Co₃GeNiSi (Pmn2₁, #31) | MACE-MPA-0 (machine-learned potential) (remark: without LO-TO splitting) | highest-frequency Γ mode without LO–TO splitting 354 1/cm
Zr2AuZn (P4/mmm) | PBEsol (remark: without LO-TO splitting) | highest-frequency Γ mode without LO–TO splitting 187 1/cm
La3RhSe2 (I4/mmm) | PET-MAD-S 1.6 (machine-learned potential) (remark: without LO-TO splitting) | highest-frequency Γ mode without LO–TO splitting 156 1/cm
CrTiV₄ (C2/m, #12) | PBEsol (remark: without LO-TO splitting) | highest-frequency Γ mode without LO–TO splitting 280 1/cm
AsLi₆Sb (P-6m2, #187) | PBEsol (remark: without LO-TO splitting) | highest-frequency Γ mode without LO–TO splitting 463 1/cm
BeCN₂ (I-4m2, #119) | PET-MAD-S 1.6 (machine-learned potential) (remark: without LO-TO splitting) | highest-frequency Γ mode without LO–TO splitting 2152 1/cm
Fe₄RhTi₅ (P4/mmm, #123) | r2SCAN (remark: doubtful; without LO-TO splitting) | highest-frequency Γ mode without LO–TO splitting 336 1/cm
CdHg₂Se₅Zn₂ (R3m, #160) | PBEsol (remark: without LO-TO splitting) | highest-frequency Γ mode without LO–TO splitting 221 1/cm
BiCa₂Pd₂ (C2/c, #15) | MACE-MPA-0 (machine-learned potential) (remark: without LO-TO splitting) | highest-frequency Γ mode without LO–TO splitting 161 1/cm
Cd₃SSeTe (Cc, #9) | PBEsol (remark: without LO-TO splitting) | highest-frequency Γ mode without LO–TO splitting 263 1/cm
O₆Ti₂W (P-31m, #162) | PET-OMat-S (machine-learned potential) (remark: without LO-TO splitting) | highest-frequency Γ mode without LO–TO splitting 713 1/cm
CuNi₂Ru (P-6m2, #187) | SevenNet-l3i5 (machine-learned potential) (remark: without LO-TO splitting) | highest-frequency Γ mode without LO–TO splitting 265 1/cm
YInV2O8 (I-4m2) | PBEsol (remark: without LO-TO splitting) | highest-frequency Γ mode without LO–TO splitting 920 1/cm
BiCu₃S₄ (Pmn2₁, #31) | PET-OMAD-S (machine-learned potential) (remark: without LO-TO splitting) | highest-frequency Γ mode without LO–TO splitting 310 1/cm
PtSi₂Zr₂ (Immm, #71) | PET-MAD-S 1.6 (machine-learned potential) (remark: without LO-TO splitting) | highest-frequency Γ mode without LO–TO splitting 414 1/cm
Mn3Al2B2 (Cmmm) | PET-OMat-S (machine-learned potential) (remark: without LO-TO splitting) | highest-frequency Γ mode without LO–TO splitting 893 1/cm
Mo₃Nb₃W₂ (P-1, #2) | PBEsol (remark: doubtful: it relaxed to a cell whose proportions differ from the given one's by over 8%; without LO-TO splitting) | highest-frequency Γ mode without LO–TO splitting 265 1/cm
Ge₂LaMgPd₂ (P-3m1, #164) | SevenNet-l3i5 (machine-learned potential) (remark: without LO-TO splitting) | highest-frequency Γ mode without LO–TO splitting 223 1/cm
S₂Te₃Zn₅ (I-4m2, #119) | Stillinger-Weber (force field) (remark: without LO-TO splitting) | highest-frequency Γ mode without LO–TO splitting 431 1/cm
AuBa₂ (I4/mcm, #140) | PBEsol (remark: without LO-TO splitting) | highest-frequency Γ mode without LO–TO splitting 90 1/cm
Al₂NbTa₂ (P4/mbm, #127) | PET-MAD-S 1.6 (machine-learned potential) (remark: without LO-TO splitting) | highest-frequency Γ mode without LO–TO splitting 504 1/cm
NbVMo2 (Fm-3m) | PET-MAD-S 1.6 (machine-learned potential) (remark: without LO-TO splitting) | highest-frequency Γ mode without LO–TO splitting 217 1/cm
MgZn3Se3Te (P3m1) | PET-OMAD-S (machine-learned potential) (remark: without LO-TO splitting) | highest-frequency Γ mode without LO–TO splitting 300 1/cm
Ag₂GeS₃ (Cc, #9) | PBEsol (remark: without LO-TO splitting) | highest-frequency Γ mode without LO–TO splitting 401 1/cm